Simulation summary

PBE run on YGaN2 (P3m1) finished: calculated smallest direct gap = 1.025 eV
rev-vdW-DF2 run on HfZrCl8 (P2), +1.5% biaxial strain in the (001) plane finished: energy relative to the unstrained cell = 1.285 meV/atom, mean in-plane stress, positive in tension = 0.495 GPa
r2SCAN+D4 run on Bi2SSeTe (R3m) finished: formation energy = -0.3 eV per atom
r2SCAN+rVV10 run on beta-germanium nitride (remark: doubtful) finished: hole mass (harmonic mean over directions) = 6.181 m_e